{"compound": "P-doped silica glass (PSG, atomic P/Si = 1/8, Si32P4O74 supercell)", "system": "reaction P-O + H2S → P-SH + H-O of one molecule with one P-O bond, reactant complex at one typical site, bond length 1.56 Å, attacked P bound to 4 O, leaving O bound to 1 P and 1 Si with a bond angle of 153°", "method": "r2SCAN+rVV10", "remark": "the glass is a bond-switching model", "attacked-P Bader charge [e]": 3.77, "partial charge (Bader) on the leaving O [e]": -1.60, "Bader charge of the sulfur from the molecule [e]": 0.00, "QTAIM charge of the transferred H atom [e]": 0.08}